Relaxed structures from a DFT study of these cases:
- HfCl4 adsorbed on a full inhibitor layer of acetic acid (bound by AcOH → C2H3O2* + ½ H2; 5.2 per nm²) on bare cubic TaN(100), distorted
- the reaction [C2H3O2]* + HfCl4 → Cl* + [C2H3O2]HfCl3* at a full inhibitor layer of acetic acid (bound by AcOH → C2H3O2* + ½ H2; 5.2 per nm²) on bare cubic TaN(100), distorted
- the reaction HfCl4 → HfCl3* + Cl* at a full inhibitor layer of acetic acid (bound by AcOH → C2H3O2* + ½ H2; 5.2 per nm²) on bare cubic TaN(100), distorted
- HfCl4 adsorbed on a full inhibitor layer of acetic acid (bound by AcOH → C2H3O2* + ½ H2; 5.2 per nm²), less one molecule per cell, on bare cubic TaN(100), distorted

They can include metastable forms and reference structures, such as a clean host or a free molecule. Learned potentials proposed many of the starting structures, and made any amorphous part.

A slab (C16Cl4H24HfN48O16Ta48), relaxed in r2SCAN+rVV10 with the first 32 atoms held:
157
Lattice="12.4087 0 0 0 12.4087 0 0 0 27.5" pbc="T T F"
N 0 0 6
N 3.102 0 6
N 6.204 0 6
N 9.306 0 6
Ta 1.551 1.551 6
Ta 4.653 1.551 6
Ta 7.755 1.551 6
Ta 10.858 1.551 6
N 0 3.102 6
N 3.102 3.102 6
N 6.204 3.102 6
N 9.306 3.102 6
Ta 1.551 4.653 6
Ta 4.653 4.653 6
Ta 7.755 4.653 6
Ta 10.858 4.653 6
N 0 6.204 6
N 3.102 6.204 6
N 6.204 6.204 6
N 9.306 6.204 6
Ta 1.551 7.755 6
Ta 4.653 7.755 6
Ta 7.755 7.755 6
Ta 10.858 7.755 6
N 0 9.306 6
N 3.102 9.306 6
N 6.204 9.306 6
N 9.306 9.306 6
Ta 1.551 10.858 6
Ta 4.653 10.858 6
Ta 7.755 10.858 6
Ta 10.858 10.858 6
Ta 2.93 0.024 8.118
Ta 9.133 0.019 8.128
N 4.67 1.391 8.08
N 10.867 1.378 8.072
N 1.526 1.745 8.073
N 7.737 1.743 8.078
Ta 9.473 3.106 8.141
N 1.537 4.476 8.079
N 7.757 4.476 8.117
N 4.653 4.828 8.086
N 10.856 4.839 8.072
Ta 2.926 6.196 8.119
Ta 9.133 6.207 8.14
N 4.652 7.579 8.074
N 10.852 7.584 8.079
N 1.553 7.937 8.078
N 7.752 7.945 8.071
Ta 3.275 9.312 8.128
Ta 9.477 9.32 8.129
N 1.554 10.691 8.073
N 7.754 10.685 8.073
N 4.648 11.046 8.081
N 10.862 11.047 8.068
Ta 3.264 3.1 8.171
Ta 0.153 0.006 8.264
Ta 6.358 0.004 8.257
Ta 6.063 3.112 8.319
Ta 12.248 3.113 8.274
Ta 0.148 6.211 8.265
Ta 6.358 6.21 8.261
Ta 6.051 9.314 8.28
Ta 12.259 9.312 8.267
N 9.361 0.004 10.281
Ta 1.503 1.497 10.291
Ta 7.716 1.475 10.297
Ta 4.695 1.616 10.296
Ta 10.923 1.647 10.297
N 9.241 3.105 10.327
Ta 4.695 4.635 10.279
Ta 10.889 4.559 10.3
Ta 7.633 4.713 10.309
Ta 1.471 4.765 10.305
N 3.132 6.243 10.281
N 9.322 6.177 10.315
Ta 1.485 7.688 10.292
Ta 7.709 7.674 10.279
Ta 4.72 7.871 10.296
Ta 10.941 7.876 10.299
N 3.066 9.327 10.291
N 9.276 9.312 10.306
Ta 4.739 10.793 10.301
Ta 10.926 10.783 10.282
Ta 7.711 10.926 10.287
Ta 1.507 10.973 10.29
N 3.149 12.404 10.283
N 3.078 3.128 10.366
N 6.121 -0.001 10.482
N 12.295 0.022 10.48
N 0.127 3.123 10.491
N 6.102 6.247 10.484
N 12.261 6.215 10.48
N 0.142 9.337 10.487
N 6.339 9.314 10.514
N 6.257 3.097 10.595
O 7.948 1.079 12.36
O 1.542 1.163 12.373
O 4.533 1.391 12.376
O 10.909 1.965 12.391
O 10.881 4.215 12.39
O 1.472 5.12 12.384
O 1.553 7.369 12.38
O 7.96 7.371 12.358
O 4.565 8.205 12.364
O 10.935 8.242 12.387
O 4.585 10.455 12.386
O 10.89 10.491 12.379
O 7.889 11.239 12.365
O 1.557 11.318 12.392
O 7.667 5.155 12.664
Cl 4.449 4.898 12.782
C 8.085 12.363 12.926
C 1.501 0.042 12.963
C 11.007 3.091 12.97
C 1.515 6.244 12.971
C 8.201 6.316 12.984
C 4.449 9.321 12.95
C 10.962 9.368 12.967
C 5.145 1.566 13.45
O 6.001 2.495 13.617
H 10.183 6.276 13.568
C 9.215 6.375 14.069
H 4.252 12.23 14.268
H 9.652 12.286 14.297
C 8.56 12.355 14.342
C 1.32 0.07 14.449
C 11.37 3.094 14.417
Hf 6.285 4.344 14.409
C 4.057 9.306 14.391
H 3.001 9.589 14.432
H 0.055 3.054 14.46
C 1.535 6.231 14.465
C 11.076 9.389 14.459
H 0.244 0.132 14.64
C 4.872 0.65 14.594
H 9.168 7.345 14.552
H 8.296 0.873 14.848
H 9.108 5.572 14.789
H 0.671 5.673 14.83
H 2.428 5.699 14.802
H 4.188 8.315 14.814
H 11.388 8.42 14.84
H 11.781 10.164 14.757
H 1.786 0.956 14.876
H 10.967 2.22 14.923
H 11.03 4.003 14.906
H 1.53 7.241 14.864
H 10.103 9.645 14.885
H 8.185 11.48 14.87
H 1.704 11.573 14.913
H 5.818 0.289 14.999
H 4.628 10.043 14.955
Cl 6.295 6.61 15.212
H 4.391 1.223 15.39
Cl 8.144 3.476 15.631
Cl 4.612 3.833 16.024

A slab (C14Cl4H21HfN48O14Ta48), relaxed in r2SCAN+rVV10 with the first 32 atoms held:
150
Lattice="12.4087 0 0 0 12.4087 0 0 0 22.5" pbc="T T F"
N 0 0 6
N 3.102 0 6
N 6.204 0 6
N 9.306 0 6
Ta 1.551 1.551 6
Ta 4.653 1.551 6
Ta 7.755 1.551 6
Ta 10.858 1.551 6
N 0 3.102 6
N 3.102 3.102 6
N 6.204 3.102 6
N 9.306 3.102 6
Ta 1.551 4.653 6
Ta 4.653 4.653 6
Ta 7.755 4.653 6
Ta 10.858 4.653 6
N 0 6.204 6
N 3.102 6.204 6
N 6.204 6.204 6
N 9.306 6.204 6
Ta 1.551 7.755 6
Ta 4.653 7.755 6
Ta 7.755 7.755 6
Ta 10.858 7.755 6
N 0 9.306 6
N 3.102 9.306 6
N 6.204 9.306 6
N 9.306 9.306 6
Ta 1.551 10.858 6
Ta 4.653 10.858 6
Ta 7.755 10.858 6
Ta 10.858 10.858 6
N 10.907 4.848 8.047
Ta 2.931 0.009 8.142
N 4.652 1.375 8.077
N 10.795 1.386 8.081
N 1.544 1.71 8.122
N 7.755 1.75 8.07
Ta 3.259 3.108 8.122
N 1.54 4.481 8.068
N 7.731 4.463 8.081
N 4.674 4.825 8.074
Ta 2.96 6.198 8.141
Ta 9.159 6.171 8.145
N 4.671 7.576 8.077
N 10.878 7.557 8.052
N 1.553 7.928 8.072
N 7.774 7.919 8.094
Ta 3.266 9.296 8.118
Ta 9.491 9.28 8.148
N 1.552 10.707 8.124
N 7.754 10.656 8.067
N 4.653 11.028 8.078
N 10.809 11.033 8.083
Ta 6.36 0 8.244
Ta 9.097 0.001 8.15
Ta 9.474 3.146 8.163
Ta 12.247 3.091 8.222
Ta 12.254 9.313 8.222
Ta 0.067 0.004 8.255
Ta 6.047 3.098 8.279
Ta 0.169 6.209 8.292
Ta 6.372 6.2 8.279
Ta 6.059 9.298 8.274
Ta 1.446 1.462 10.326
Ta 7.701 1.476 10.308
Ta 10.964 1.509 10.293
Ta 4.707 1.643 10.295
N 9.293 3.044 10.314
N 3.037 3.094 10.279
Ta 4.704 4.556 10.297
Ta 10.876 4.571 10.262
Ta 7.689 4.746 10.302
Ta 1.489 4.769 10.29
N 3.162 6.207 10.316
N 9.342 6.22 10.325
Ta 1.498 7.647 10.293
Ta 7.679 7.663 10.31
Ta 4.712 7.847 10.298
Ta 10.897 7.854 10.264
N 3.044 9.316 10.276
N 9.302 9.361 10.301
Ta 4.715 10.752 10.294
Ta 7.712 10.937 10.304
Ta 10.968 10.907 10.294
Ta 1.443 10.956 10.329
N 3.106 12.406 10.336
N 9.355 0.001 10.359
N 0.075 3.123 10.411
N 0.088 9.298 10.418
N 6.068 12.404 10.448
N 6.333 3.101 10.494
N 6.074 6.2 10.5
N 12.261 6.209 10.499
N 6.34 9.307 10.498
N 12.354 0.007 11.155
O 7.632 1.123 12.384
O 4.667 1.974 12.373
O 4.611 4.223 12.383
O 10.847 4.188 12.371
O 1.586 5.081 12.376
O 7.803 5.075 12.391
O 1.592 7.331 12.381
O 7.795 7.329 12.399
O 4.608 8.18 12.382
O 10.856 8.237 12.373
O 4.664 10.429 12.375
O 7.642 11.281 12.378
O 11.064 1.95 12.483
O 11.06 10.475 12.484
Cl 1.607 1.725 12.866
Cl 1.604 10.699 12.871
C 7.446 12.403 12.942
C 4.628 3.095 12.966
C 10.994 3.131 13.024
C 1.659 6.204 12.96
C 7.87 6.2 12.973
C 4.598 9.31 12.965
C 10.988 9.295 13.027
Hf 12.118 0.009 13.254
H 5.769 0.061 14.168
C 6.853 12.397 14.31
C 1.897 6.201 14.436
C 8.111 6.19 14.45
Cl 10.028 0.013 14.48
C 4.617 3.073 14.459
C 11.08 3.224 14.509
C 11.055 9.206 14.513
C 4.471 9.304 14.454
H 9.186 6.058 14.602
H 2.976 6.305 14.586
H 3.503 8.87 14.712
H 3.953 2.285 14.813
H 5.629 2.839 14.8
H 11.207 4.262 14.804
H 11.133 8.166 14.815
H 7.086 11.471 14.828
H 7.192 0.848 14.882
H 11.901 2.615 14.894
H 10.163 2.815 14.939
H 4.322 4.04 14.858
H 1.575 5.262 14.879
H 7.602 5.348 14.914
H 1.411 7.055 14.905
H 7.81 7.133 14.899
H 5.247 8.669 14.883
H 10.155 9.661 14.933
H 11.9 9.782 14.898
H 4.527 10.312 14.854
Cl 0.746 0.013 15.463

A slab (C14Cl4H21HfN48O14Ta48), relaxed in r2SCAN+rVV10 with the first 32 atoms held:
150
Lattice="12.4087 0 0 0 12.4087 0 0 0 22.5" pbc="T T F"
N 0 0 6
N 3.102 0 6
N 6.204 0 6
N 9.306 0 6
Ta 1.551 1.551 6
Ta 4.653 1.551 6
Ta 7.755 1.551 6
Ta 10.858 1.551 6
N 0 3.102 6
N 3.102 3.102 6
N 6.204 3.102 6
N 9.306 3.102 6
Ta 1.551 4.653 6
Ta 4.653 4.653 6
Ta 7.755 4.653 6
Ta 10.858 4.653 6
N 0 6.204 6
N 3.102 6.204 6
N 6.204 6.204 6
N 9.306 6.204 6
Ta 1.551 7.755 6
Ta 4.653 7.755 6
Ta 7.755 7.755 6
Ta 10.858 7.755 6
N 0 9.306 6
N 3.102 9.306 6
N 6.204 9.306 6
N 9.306 9.306 6
Ta 1.551 10.858 6
Ta 4.653 10.858 6
Ta 7.755 10.858 6
Ta 10.858 10.858 6
N 10.911 4.85 8.048
Ta 2.942 0.011 8.141
N 4.662 1.376 8.078
N 10.804 1.386 8.082
N 1.552 1.711 8.122
N 7.763 1.751 8.069
Ta 3.267 3.107 8.122
N 1.551 4.486 8.07
N 7.743 4.464 8.081
N 4.679 4.824 8.073
Ta 2.969 6.205 8.138
Ta 9.165 6.177 8.145
N 4.681 7.579 8.076
N 10.886 7.559 8.052
N 1.558 7.93 8.072
N 7.778 7.924 8.092
Ta 3.272 9.297 8.119
N 1.56 10.709 8.124
N 7.761 10.656 8.067
N 4.661 11.027 8.078
N 10.816 11.035 8.084
Ta 6.369 -0.001 8.242
Ta 9.105 0 8.152
Ta 9.485 3.144 8.162
Ta 12.256 3.094 8.221
Ta 9.499 9.282 8.15
Ta 12.261 9.316 8.22
Ta 0.077 0.006 8.256
Ta 6.057 3.099 8.281
Ta 0.177 6.211 8.295
Ta 6.381 6.201 8.276
Ta 6.067 9.3 8.278
Ta 1.462 1.462 10.327
Ta 7.718 1.479 10.308
Ta 10.979 1.511 10.294
Ta 4.722 1.645 10.297
N 9.309 3.046 10.314
N 3.051 3.096 10.278
Ta 4.721 4.554 10.298
Ta 10.893 4.572 10.263
Ta 7.704 4.744 10.301
Ta 1.503 4.772 10.291
N 3.177 6.205 10.313
N 9.355 6.22 10.324
Ta 1.512 7.646 10.293
Ta 7.694 7.667 10.307
Ta 4.727 7.847 10.3
Ta 10.911 7.854 10.264
N 3.058 9.317 10.276
N 9.317 9.362 10.305
Ta 4.731 10.75 10.296
Ta 7.73 10.934 10.303
Ta 10.982 10.909 10.294
Ta 1.459 10.958 10.328
N 3.122 12.407 10.336
N 9.371 0.003 10.36
N 0.094 3.124 10.41
N 0.104 9.299 10.414
N 6.087 12.405 10.446
N 6.349 3.101 10.497
N 6.093 6.201 10.497
N 12.275 6.211 10.503
N 6.355 9.308 10.501
N 12.368 0.009 11.156
O 7.648 1.124 12.383
O 4.681 1.974 12.374
O 4.626 4.223 12.384
O 10.863 4.189 12.371
O 1.602 5.083 12.378
O 7.816 5.076 12.39
O 1.609 7.333 12.382
O 7.808 7.331 12.396
O 4.623 8.176 12.382
O 10.871 8.238 12.372
O 4.679 10.425 12.378
O 7.659 11.281 12.378
O 11.08 1.952 12.484
O 11.075 10.476 12.485
Cl 1.623 1.726 12.867
Cl 1.619 10.7 12.869
C 7.463 12.404 12.941
C 4.642 3.095 12.967
C 11.01 3.133 13.025
C 1.677 6.206 12.961
C 7.882 6.202 12.972
C 4.615 9.305 12.967
C 11.002 9.295 13.027
Hf 12.134 0.01 13.254
H 5.788 0.058 14.169
C 6.872 12.399 14.31
C 1.914 6.206 14.437
C 8.116 6.193 14.449
Cl 10.045 0.016 14.481
C 4.632 3.075 14.461
C 11.098 3.226 14.51
C 11.067 9.207 14.513
C 4.479 9.298 14.455
H 9.187 6.046 14.61
H 2.99 6.331 14.59
H 3.46 8.985 14.694
H 3.978 2.279 14.814
H 5.647 2.854 14.802
H 11.221 4.264 14.805
H 11.139 8.166 14.815
H 7.109 11.474 14.83
H 7.209 0.852 14.88
H 11.921 2.62 14.893
H 10.182 2.813 14.94
H 4.324 4.038 14.858
H 1.606 5.261 14.88
H 7.592 5.359 14.912
H 1.411 7.051 14.907
H 7.824 7.141 14.895
H 5.165 8.568 14.886
H 10.171 9.668 14.932
H 11.916 9.776 14.898
H 4.647 10.288 14.868
Cl 0.763 0.01 15.464

A slab (C14Cl4H21HfN48O14Ta48), relaxed in r2SCAN+rVV10 with the first 32 atoms held:
150
Lattice="12.4087 0 0 0 12.4087 0 0 0 22.5" pbc="T T F"
N 0 0 6
N 3.102 0 6
N 6.204 0 6
N 9.306 0 6
Ta 1.551 1.551 6
Ta 4.653 1.551 6
Ta 7.755 1.551 6
Ta 10.858 1.551 6
N 0 3.102 6
N 3.102 3.102 6
N 6.204 3.102 6
N 9.306 3.102 6
Ta 1.551 4.653 6
Ta 4.653 4.653 6
Ta 7.755 4.653 6
Ta 10.858 4.653 6
N 0 6.204 6
N 3.102 6.204 6
N 6.204 6.204 6
N 9.306 6.204 6
Ta 1.551 7.755 6
Ta 4.653 7.755 6
Ta 7.755 7.755 6
Ta 10.858 7.755 6
N 0 9.306 6
N 3.102 9.306 6
N 6.204 9.306 6
N 9.306 9.306 6
Ta 1.551 10.858 6
Ta 4.653 10.858 6
Ta 7.755 10.858 6
Ta 10.858 10.858 6
N 10.902 4.849 8.048
N 10.901 7.559 8.047
N 4.653 1.376 8.076
N 10.805 1.381 8.083
N 1.556 1.706 8.121
N 7.76 1.752 8.066
Ta 3.273 3.113 8.123
N 1.553 4.477 8.069
N 7.758 4.477 8.084
N 4.68 4.832 8.072
Ta 2.965 6.202 8.143
N 4.677 7.577 8.074
N 1.556 7.929 8.07
N 7.761 7.93 8.086
Ta 3.274 9.297 8.122
N 1.556 10.699 8.121
N 7.761 10.657 8.065
N 4.656 11.033 8.074
N 10.804 11.027 8.083
Ta 2.93 12.407 8.144
Ta 6.364 -0.001 8.237
Ta 9.102 0 8.163
Ta 9.488 3.139 8.161
Ta 12.257 3.091 8.218
Ta 9.171 6.203 8.152
Ta 9.489 9.27 8.16
Ta 12.258 9.317 8.217
Ta 6.056 3.105 8.269
Ta 0.181 6.203 8.286
Ta 6.38 6.204 8.281
Ta 6.057 9.303 8.268
Ta 0.072 12.407 8.253
Ta 1.457 1.456 10.326
Ta 7.72 1.472 10.305
Ta 10.974 1.503 10.294
Ta 4.719 1.646 10.291
N 9.302 3.042 10.314
N 3.048 3.09 10.28
Ta 4.71 4.56 10.293
Ta 10.889 4.562 10.263
Ta 7.693 4.746 10.307
Ta 1.5 4.761 10.289
N 3.17 6.204 10.319
N 9.351 6.204 10.338
Ta 1.501 7.638 10.291
Ta 7.693 7.661 10.308
Ta 4.714 7.849 10.295
Ta 10.887 7.845 10.262
N 3.049 9.313 10.278
N 9.303 9.364 10.313
Ta 4.717 10.762 10.289
Ta 1.455 10.946 10.326
Ta 7.722 10.935 10.304
Ta 10.973 10.902 10.295
N 3.117 12.406 10.338
N 6.082 -0.001 10.443
N 0.087 3.114 10.411
N 0.088 9.287 10.411
N 9.368 12.407 10.371
N 6.342 3.101 10.484
N 6.082 6.203 10.498
N 12.269 6.203 10.489
N 6.343 9.308 10.484
N 12.365 12.407 11.152
O 7.643 1.123 12.381
O 4.683 1.977 12.369
O 4.624 4.226 12.38
O 10.858 4.178 12.369
O 1.589 5.074 12.376
O 7.771 5.076 12.399
O 1.589 7.324 12.378
O 7.77 7.33 12.4
O 4.623 8.185 12.381
O 10.857 8.227 12.368
O 4.68 10.435 12.367
O 7.645 11.281 12.38
O 11.076 1.941 12.485
O 11.075 10.464 12.484
Cl 1.622 1.714 12.866
Cl 1.62 10.688 12.867
C 7.455 12.406 12.941
C 4.644 3.097 12.962
C 11.003 3.123 13.025
C 1.655 6.199 12.959
C 7.768 6.203 12.982
C 4.638 9.316 12.961
C 11.002 9.282 13.024
Hf 12.131 12.406 13.252
H 5.777 0.025 14.17
C 6.864 12.405 14.31
C 1.884 6.197 14.436
C 4.646 3.079 14.456
C 11.093 3.217 14.509
C 7.724 6.202 14.478
C 11.088 9.188 14.508
C 4.626 9.329 14.456
Cl 10.039 12.405 14.477
H 2.967 6.205 14.591
H 4.101 2.212 14.822
H 5.685 3 14.788
H 11.124 4.26 14.809
H 6.671 6.209 14.776
H 11.13 8.145 14.807
H 4.049 8.488 14.835
H 5.658 9.219 14.801
H 4.227 10.27 14.826
H 7.129 11.497 14.846
H 7.173 0.877 14.866
H 11.979 2.69 14.872
H 4.224 4 14.852
H 1.483 5.292 14.889
H 8.185 5.3 14.875
H 1.47 7.094 14.893
H 8.196 7.097 14.876
H 10.218 9.682 14.946
H 11.965 9.726 14.876
H 10.233 2.71 14.95
Cl 0.758 0 15.461

A slab (C14Cl4H21HfN48O14Ta48), relaxed in r2SCAN+rVV10 with the first 32 atoms held:
150
Lattice="12.4087 0 0 0 12.4087 0 0 0 22.5" pbc="T T F"
N 0 0 6
N 3.102 0 6
N 6.204 0 6
N 9.306 0 6
Ta 1.551 1.551 6
Ta 4.653 1.551 6
Ta 7.755 1.551 6
Ta 10.858 1.551 6
N 0 3.102 6
N 3.102 3.102 6
N 6.204 3.102 6
N 9.306 3.102 6
Ta 1.551 4.653 6
Ta 4.653 4.653 6
Ta 7.755 4.653 6
Ta 10.858 4.653 6
N 0 6.204 6
N 3.102 6.204 6
N 6.204 6.204 6
N 9.306 6.204 6
Ta 1.551 7.755 6
Ta 4.653 7.755 6
Ta 7.755 7.755 6
Ta 10.858 7.755 6
N 0 9.306 6
N 3.102 9.306 6
N 6.204 9.306 6
N 9.306 9.306 6
Ta 1.551 10.858 6
Ta 4.653 10.858 6
Ta 7.755 10.858 6
Ta 10.858 10.858 6
N 10.905 4.85 8.047
Ta 2.93 0.011 8.142
N 4.652 1.376 8.077
N 10.795 1.388 8.08
N 1.542 1.712 8.122
N 7.753 1.751 8.07
Ta 3.259 3.108 8.122
N 1.54 4.483 8.068
N 7.731 4.464 8.081
N 4.671 4.826 8.074
Ta 2.959 6.2 8.141
Ta 9.158 6.173 8.145
N 4.671 7.577 8.076
N 10.877 7.558 8.052
N 1.551 7.93 8.072
N 7.772 7.921 8.094
Ta 3.265 9.296 8.118
Ta 9.49 9.281 8.148
N 1.552 10.708 8.124
N 7.754 10.657 8.067
N 4.651 11.029 8.078
N 10.807 11.034 8.083
Ta 6.359 0.001 8.244
Ta 9.096 0.003 8.151
Ta 9.474 3.147 8.163
Ta 12.246 3.094 8.222
Ta 12.253 9.316 8.222
Ta 0.066 0.005 8.255
Ta 6.046 3.1 8.279
Ta 0.168 6.211 8.293
Ta 6.371 6.201 8.28
Ta 6.058 9.3 8.274
N 3.104 0 10.336
Ta 1.444 1.467 10.326
Ta 7.699 1.478 10.308
Ta 10.962 1.513 10.293
Ta 4.704 1.645 10.295
N 9.291 3.046 10.314
N 3.035 3.097 10.279
Ta 4.702 4.56 10.297
Ta 10.873 4.575 10.262
Ta 7.686 4.747 10.302
Ta 1.487 4.772 10.29
N 3.16 6.209 10.316
N 9.339 6.223 10.325
Ta 1.495 7.65 10.292
Ta 7.677 7.665 10.31
Ta 4.709 7.849 10.298
Ta 10.895 7.857 10.264
N 3.042 9.318 10.276
N 9.3 9.363 10.301
Ta 4.713 10.755 10.294
Ta 7.709 10.939 10.304
Ta 10.965 10.911 10.293
Ta 1.442 10.959 10.329
N 9.352 0.004 10.359
N 0.073 3.127 10.411
N 0.085 9.302 10.418
N 6.066 12.407 10.449
N 6.33 3.103 10.494
N 6.072 6.203 10.5
N 12.259 6.212 10.499
N 6.338 9.309 10.498
N 12.352 0.011 11.154
O 7.63 1.125 12.384
O 4.664 1.976 12.372
O 4.609 4.226 12.383
O 10.844 4.191 12.371
O 1.584 5.085 12.376
O 7.8 5.077 12.391
O 1.59 7.335 12.381
O 7.792 7.331 12.398
O 4.606 8.182 12.381
O 10.855 8.241 12.373
O 4.662 10.431 12.376
O 7.64 11.283 12.378
O 11.062 1.954 12.483
O 11.058 10.479 12.484
Cl 1.605 1.729 12.866
Cl 1.602 10.703 12.871
C 7.444 12.406 12.942
C 4.625 3.097 12.965
C 10.991 3.135 13.024
C 1.658 6.208 12.96
C 7.868 6.202 12.973
C 4.595 9.311 12.965
C 10.986 9.299 13.027
Hf 12.116 0.013 13.253
H 5.767 0.062 14.168
C 6.851 12.399 14.31
C 1.896 6.207 14.436
C 8.11 6.193 14.449
Cl 10.026 0.017 14.48
C 4.615 3.076 14.459
C 11.077 3.227 14.509
C 11.051 9.211 14.513
C 4.464 9.305 14.454
H 9.187 6.074 14.6
H 2.974 6.315 14.586
H 3.48 8.904 14.705
H 3.96 2.281 14.813
H 5.63 2.853 14.799
H 11.204 4.265 14.804
H 11.135 8.17 14.814
H 7.085 11.474 14.829
H 7.189 0.851 14.881
H 11.897 2.618 14.894
H 10.159 2.818 14.939
H 4.31 4.039 14.858
H 1.577 5.266 14.88
H 7.611 5.344 14.914
H 1.406 7.058 14.906
H 7.799 7.132 14.9
H 5.216 8.642 14.885
H 10.148 9.66 14.932
H 11.893 9.79 14.9
H 4.552 10.309 14.858
Cl 0.744 0.016 15.463

A slab (C14Cl4H21HfN48O14Ta48), relaxed in r2SCAN+rVV10 with the first 32 atoms held:
150
Lattice="12.4087 0 0 0 12.4087 0 0 0 22.5" pbc="T T F"
N 0 0 6
N 3.102 0 6
N 6.204 0 6
N 9.306 0 6
Ta 1.551 1.551 6
Ta 4.653 1.551 6
Ta 7.755 1.551 6
Ta 10.858 1.551 6
N 0 3.102 6
N 3.102 3.102 6
N 6.204 3.102 6
N 9.306 3.102 6
Ta 1.551 4.653 6
Ta 4.653 4.653 6
Ta 7.755 4.653 6
Ta 10.858 4.653 6
N 0 6.204 6
N 3.102 6.204 6
N 6.204 6.204 6
N 9.306 6.204 6
Ta 1.551 7.755 6
Ta 4.653 7.755 6
Ta 7.755 7.755 6
Ta 10.858 7.755 6
N 0 9.306 6
N 3.102 9.306 6
N 6.204 9.306 6
N 9.306 9.306 6
Ta 1.551 10.858 6
Ta 4.653 10.858 6
Ta 7.755 10.858 6
Ta 10.858 10.858 6
N 10.903 4.859 8.049
N 10.901 7.569 8.048
Ta 2.932 0.009 8.142
N 4.654 1.389 8.077
N 10.807 1.391 8.082
N 1.561 1.72 8.122
N 7.762 1.762 8.068
Ta 3.273 3.128 8.12
N 1.553 4.492 8.069
N 7.76 4.486 8.085
N 4.685 4.841 8.074
Ta 2.971 6.212 8.144
Ta 9.171 6.213 8.148
N 4.682 7.587 8.073
N 1.556 7.937 8.07
N 7.761 7.943 8.087
Ta 3.273 9.303 8.121
N 1.558 10.71 8.121
N 7.761 10.667 8.066
N 4.657 11.04 8.078
N 10.808 11.038 8.085
Ta 6.366 0.011 8.237
Ta 9.104 0.01 8.161
Ta 9.491 3.148 8.159
Ta 12.259 3.101 8.219
Ta 9.491 9.28 8.159
Ta 12.259 9.326 8.219
Ta 0.076 0.011 8.252
Ta 6.06 3.115 8.275
Ta 0.181 6.215 8.29
Ta 6.384 6.216 8.277
Ta 6.059 9.312 8.275
N 3.119 0.018 10.334
Ta 1.458 1.477 10.325
Ta 7.724 1.491 10.305
Ta 10.979 1.523 10.295
Ta 4.723 1.668 10.294
N 3.053 3.111 10.277
N 9.308 3.062 10.312
Ta 4.722 4.579 10.295
Ta 10.895 4.578 10.262
Ta 1.507 4.785 10.291
Ta 7.694 4.759 10.306
N 3.176 6.223 10.317
N 9.353 6.22 10.329
Ta 1.505 7.661 10.29
Ta 7.697 7.682 10.306
Ta 4.718 7.87 10.297
Ta 10.898 7.863 10.264
N 3.053 9.335 10.277
N 9.309 9.381 10.312
Ta 4.726 10.779 10.292
Ta 10.978 10.922 10.294
Ta 1.459 10.969 10.326
Ta 7.723 10.95 10.305
N 6.086 0.02 10.444
N 9.371 0.018 10.368
N 0.095 3.138 10.411
N 0.094 9.312 10.412
N 6.349 3.117 10.493
N 6.089 6.225 10.496
N 12.273 6.221 10.495
N 6.349 9.326 10.493
N 12.368 0.017 11.153
O 7.651 1.143 12.382
O 4.684 1.998 12.372
O 4.627 4.247 12.382
O 10.864 4.198 12.371
O 1.601 5.099 12.377
O 7.801 5.094 12.395
O 1.599 7.349 12.377
O 7.803 7.349 12.395
O 4.626 8.205 12.383
O 10.866 8.247 12.372
O 4.684 10.454 12.371
O 7.65 11.3 12.381
O 11.079 1.961 12.485
O 11.08 10.484 12.485
C 7.466 0.017 12.944
Cl 1.623 1.738 12.865
Cl 1.624 10.71 12.867
C 4.643 3.119 12.965
C 11.007 3.142 13.026
C 1.671 6.224 12.958
C 7.859 6.221 12.975
C 4.643 9.334 12.965
C 11.009 9.304 13.026
Hf 12.139 0.019 13.252
H 5.801 0.022 14.194
C 6.889 0.017 14.319
C 1.915 6.224 14.433
Cl 10.053 0.016 14.484
C 4.629 3.096 14.459
C 11.089 3.234 14.51
C 8.06 6.223 14.457
C 11.093 9.212 14.511
C 4.632 9.357 14.459
H 3 6.21 14.574
H 9.137 6.269 14.641
H 3.939 2.328 14.807
H 5.631 2.827 14.803
H 11.164 4.276 14.809
H 11.189 8.172 14.808
H 5.648 9.57 14.8
H 3.984 10.159 14.811
H 7.191 0.908 14.863
H 11.944 2.667 14.887
H 10.198 2.774 14.942
H 4.362 4.07 14.86
H 1.503 5.328 14.894
H 7.675 5.307 14.9
H 1.525 7.131 14.891
H 7.603 7.103 14.905
H 4.317 8.397 14.858
H 10.19 9.652 14.941
H 11.934 9.797 14.89
H 7.182 11.53 14.859
Cl 0.772 0.023 15.461
